First-principles data

crystal  space group  case  theory  remark  surface energy [J/m²]
ZrTi₂V₂N₅  I4/mmm  (110) surface plane, 4.2 Å slab  PET-OMat-S (machine-learned potential)  -  0.94
Au₃CuIn  Pmmn  (100) surface plane, 8.3 Å slab  DFT-HSE06  doubtful: it includes the strain energy of another functional's geometry  0.80
BaLa₃  R-3m  (10-10) surface plane, 10.8 Å slab  DFT-r2SCAN  -  0.59
Cs₂AgAuTe₂  P-6m2  (11-20) surface plane, 9.5 Å slab  DFT (LDA)  doubtful: it includes the strain energy of another functional's geometry  0.31
AlB5N6  C2  (100) surface, 7.9 Å film  DFT-HSE06  -  2.30
Sc₄Co₂Au  R-3m  (0001) surface plane, 14.2 Å slab  r2SCAN+rVV10  -  1.42
ZrTaRu  I4mm  (110) surface plane, 11.3 Å slab  MACE-MPA-0 (machine-learned potential)  -  1.95
Ba2TiS3Se  Immm  (010) surface, 12.2 Å film  SG4  doubtful: it includes the strain energy of another functional's geometry  0.43